Simulation summary

According to hybrid DFT (HSE06), a substitutional S atom (SSi) in diamond cubic Si [Fd-3m, No. 227] (charge +1, spin 1/2, about Td symmetry, nucleus: Si with 4 Si at 2.35 to 2.36 Å, 4.5 Å from the atom with the most spin, mean of 6 alike) (remark: the isotropic part lacks core polarization) has an isotropic HFCC of ²⁹Si of -3.19 MHz and an anisotropic part b of the silicon-29 hyperfine interaction (where A∥ = a + 2b) of 0.08 MHz.
According to PBEsol on HSE06 geometries, O on the C site complexed with Si on the C site (OC–SiC) in 4H-SiC (4H polytype, charge +1, spin 1/2, on the hexagonal site of C and the quasi-cubic site of C, about Cs symmetry, nucleus: Si with 3 C at 1.87 Å, with the most spin) (remark: this charge is never the stable one; the isotropic part lacks core polarization) has an isotropic HFCC of ²⁹Si of -297 MHz and an anisotropic part b of the silicon-29 hyperfine interaction (where A∥ = a + 2b) of -55.1 MHz.